Simulation summary

The reaction Al* + 3 F* + 2 C2H6(g) → Al vacancy + AlF(C2H5)2(g) + 2 HF(g) at a top Al atom (originally bonded to 2 O and 2 F) on amorphous Al2O3 with 7.2 F/nm² (A = 1.11 nm² per surface cell) was studied in rev-vdW-DF2//r2SCAN+rVV10 (remark: r2SCAN+rVV10 missed its lab check on which materials etch; one patch of a glass that a learned potential made; the surface is metastable, as it has a lower form), where its overall reaction energy per atom removed equals 6.57 eV.